Computed values

crystal & space group & system & method & remark & result \\
\hline
AlGaN₂ & P4/nmm, tetragonal & at a pressure of 2 GPa & r2SCAN & - & lattice constant a 2.914 Å; lattice constant c 8.266 Å; density 5.902 g/cm³; mean distance to the nearest neighbour 2.021 Å; shortest distance from N to its first shell of neighbours 1.989 Å; longest distance from N to its first shell of neighbours 2.150 Å \\
AuCd₄ & I4/mmm, tetragonal & - & HSE06 & doubtful: this method may have relaxed the cell to another structure than the given one & formation energy -0.1 eV/atom \\